{"compound": "O vacancy near the interface of HfO2/SiO2 on Si(001) (model 2)", "system": "0.5 Å into the amorphous SiO2 from interface 1, the upper (001) face of Si against SiO2, total charge 0, reaction: Si-Si + H2O → Si-OH + H-Si", "method": "HISS", "remark": "one path at one site in one model; the bonds that change differ from those named; not checked against measurements", "energy of the initial state relative to the neutral site alone and H2O in the gas [eV]": -0.27, "energy of the transition state relative to the neutral site alone and H2O in the gas [eV]": 2.46, "energy of the final state relative to the neutral site alone and H2O in the gas [eV]": -0.21}